According to transition-state theory on ωB97M-V//r2SCAN+rVV10, the reaction OH* + BuPO3H2 → O2P(OH)Bu* + H2O (BuPO3H2 = butylphosphonic acid) on a-SiO2 with an OH site density of 4.1 sites/nm² (1.45 nm² supercell, gas pressure 10 Pa) (remark: r2SCAN+rVV10 missed its lab check on sticking probabilities; one patch of a glass that a learned potential made; the slab has a lower form) has a log10 of the net rate per site in s⁻¹, ignoring competing reactions (150 °C) of 0.5, a log10 of the net rate per site in s⁻¹, ignoring competing reactions (250 °C) of 0.8, a log10 of the net rate per site in s⁻¹, ignoring competing reactions (350 °C) of -0.1 and a log10 of the net rate per site in s⁻¹, ignoring competing reactions (450 °C) of -0.7. According to PBE0-D3(BJ)/SMD//B3LYP-D4 with no outer waters, the aqueous conversion of [Ba(H2PO4)(H2O)8]⁺ (tricapped trigonal prismatic, singlet, ligand bound by 1 phosphoryl O, protonated at phosphoryl O ×2) to [Ba(H2PO4)(H2O)8]⁺ (tricapped trigonal prismatic, singlet, ligand bound by 1 phosphoryl OH, protonated at coordinated phosphoryl O and phosphoryl O) (ligand, in any protonation state: phosphate) (remark: not checked against measurements) has a standard Gibbs energy change at 25 °C of -3.2 kJ/mol. According to LAK on r2SCAN geometries, an In atom (bonded to 5 O; 3.65 Å from the defect) at an O vacancy holding two H (charge 0; as two H on metals; the missing O was bonded to 2 Ga and 2 Zn; nearest metals Ga at 1.8 Å, Zn at 2.1 Å, Ga at 2.7 Å, Zn at 2.7 Å and Zn at 3.6 Å) in low-density amorphous InGaZnO4 (5.24 g/cm³) (remark: such values missed their lab check, which had only other elements; a learned potential made the glass; includes a lasting rearrangement of the glass) has a quadrupole coupling C_Q of ¹¹⁵In of 171 MHz. According to B2GP-PLYP-D3(BJ)//ωB97X-D3(BJ), the gas-phase dissociative electron attachment e⁻ + SnMe(NH2)3 → SnMe(NH2)2⁻ + NH2 (remark: not checked against measurements) has a thermochemical threshold energy at 0 K of 1.32 eV.